First-principles data

Within LAK on r2SCAN geometries, a Zn atom (bonded to 4 O; 2.86 Å from the defect) at interstitial H (charge -1; as H on metal; nearest metals Zn at 1.8 Å, Zn at 1.8 Å, Zn at 2.6 Å, Zn at 2.8 Å and Zn at 2.8 Å) in amorphous Ga-Zn mixed oxide with a molar Ga-to-Zn ratio of 1:5 (remark: such values missed their lab check; a learned potential made the glass; usually not the lowest form at this charge) is found to have a ⁶⁷Zn quadrupole coupling C_Q (eQV_zz/h) of -17.3 MHz.
A Zn atom (bonded to 5 O; 3.82 Å from the defect) at an O vacancy (charge 0; the missing O was bonded to 2 In and 2 Zn; nearest metals In at 1.5 Å, Zn at 1.9 Å, Zn at 2.4 Å, In at 2.5 Å and Zn at 2.9 Å) in amorphous In-Zn mixed oxide with a molar In-to-Zn ratio of 1:2 was studied in DFT (r2SCAN) (remark: such values missed their lab check; a learned potential made the glass; includes a lasting rearrangement of the glass), where its ⁶⁷Zn quadrupole coupling C_Q (eQV_zz/h) equals 8.4 MHz and its quadrupolar asymmetry equals 0.88.